| formula | space group | method | calculated band gap [eV] |
|---|---|---|---|
| Au2SbSe | Cm, no. 8 | DFT-r2SCAN | 0.00 |
| CdHgTeSe | Cm, no. 8 | B1WC | 0.52 |